Computed values

- tetragonal CaMgLa2 intermetallic (#99), neutral lanthanum-on-calcium antisite defect, supercell size: 32 atoms: PBEsol DOS within ~0.4 eV of EF 1.210 states/eV per atom